{"formula": "Ni7RhGe8", "sg": "P-1", "xc": "r²SCAN", "mass density [g cm⁻³]": 8.38, "energy relative to competing phases [meV/atom]": 0, "energy of cohesion [eV atom⁻¹]": 4.62, "density of states at the Fermi energy [per eV per atom]": 0.28}